{"compound": "Ge", "space_group": "P43212", "system": "neutral Ge vacancy (site 1 of 2), 24-atom cell", "method": "DFT-PBEsol", "computed occupied-unoccupied gap [eV]": 0.000}
{"compound": "orthorhombic GeSi2Sn", "space_group": "#25", "system": "neutral hydrogen interstitial defect (H_i), calculated in a cell of 24 atoms", "method": "DFT-r2SCAN", "computed occupied-unoccupied gap [eV]": 0.000}
{"compound": "orthorhombic Al3Cs", "space_group": "#22", "system": "cadmium substitutional on aluminum (Cd_Al) (4-fold site), 1 out of 18", "method": "DFT (LDA)", "computed occupied-unoccupied gap [eV]": 0.000}
{"compound": "double perovskite AgBr6Cs2In", "space_group": "#225", "system": "neutral vacant indium site (Va_In), calculated in a cell of 40 atoms", "method": "HSEsol", "computed occupied-unoccupied gap [eV]": 0.000, "net spin magnetization integrated over the cell [Bohr magnetons]": 1, "maximum site-projected spin moment [Bohr magnetons]": 0.098}
{"compound": "trigonal SSe3", "space_group": "#144", "system": "iodine substitutional on sulfur (I_S), 1 out of 9", "method": "DFT-PBEsol", "computed occupied-unoccupied gap [eV]": 0.128, "computed largest eigenvalue gap in the neighborhood of the Fermi level [eV]": 0.203}
{"compound": "trigonal MgO4Zn3", "space_group": "#156", "system": "indium substitutional on zinc (In_Zn) (site 2 of 3), 16.7% In doping", "method": "DFT-PBEsol", "computed occupied-unoccupied gap [eV]": 0.000}
{"compound": "hexagonal TeZn", "space_group": "#181", "system": "bismuth substitutional on tellurium (Bi_Te), 16.7% Bi doping", "method": "DFT-PBEsol", "computed occupied-unoccupied gap [eV]": 0.000}
{"compound": "monoclinic Pb2S3Se3Sn4", "space_group": "#6", "system": "bismuth substitutional on selenium (Bi_Se) (site 1 of 3), 1 out of 6", "method": "r2SCAN+rVV10", "computed occupied-unoccupied gap [eV]": 0.000}
{"compound": "Ge5Si", "space_group": "P63mc", "system": "Mn substituting for Si, 1 in 6", "method": "DFT-PBEsol", "remark": "doubtful: the moment doesn't fit the electron count, so bands are partly filled on this k-mesh", "computed occupied-unoccupied gap [eV]": 0.000}
{"compound": "monoclinic GeSi", "space_group": "#8", "system": "bismuth substitutional on germanium (Bi_Ge) (site 2 of 6), 16.7% Bi doping", "method": "DFT-PBE", "computed occupied-unoccupied gap [eV]": 0.000}
{"compound": "tetragonal AsCa2H", "space_group": "#123", "system": "germanium substitutional on arsenic (Ge_As), 1 out of 8", "method": "DFT-PBEsol", "computed occupied-unoccupied gap [eV]": 0.000}
{"compound": "trigonal Ge5Si3", "space_group": "#156", "system": "gallium substitutional on silicon (Ga_Si) (site 1 of 3), 16.7% Ga doping", "method": "DFT-PBE", "computed occupied-unoccupied gap [eV]": 0.000}
{"compound": "trigonal Be3Cd3S5Se", "space_group": "#156", "system": "neutral vacant sulfur site (Va_S) (site 3 of 5), calculated in a cell of 36 atoms", "method": "DFT-HSE06", "computed occupied-unoccupied gap [eV]": 1.099}
{"compound": "monoclinic As2Te3", "space_group": "#12", "system": "neutral vacant tellurium site (Va_Te) (site 2 of 3), calculated in a cell of 30 atoms", "method": "DFT-r2SCAN", "computed occupied-unoccupied gap [eV]": 0.000}
{"compound": "Ge3Si", "space_group": "P-6m2", "method": "GFN1-xTB (tight binding)", "computed occupied-unoccupied gap [eV]": 0.070}